First-principles data

LDA predicts that a two-dimensional (2D) nanosheet of ordered GeS0.5Se0.5 in P2_1/m (1 layer) has a cleavage energy Ecl of 0.49 J m-2.
PBE gives the (101) surface of SrNi2Ge2 in I4/mmm (7.7 Å film) a D(E) averaged from about 0.2 eV below to about 0.2 eV above EF of 0.632 states/eV per atom.
PBEsol predicts that substitutional Zn on the Mg site (next to 1 Se and 3 Te) in Mg3SeTe2 in Imm2 (1 in 15) has a substitutional energy of 0.98 eV.
revTPSS predicts that a two-dimensional (2D) nanosheet of Sc2Te3 has an IP of 5.27 eV.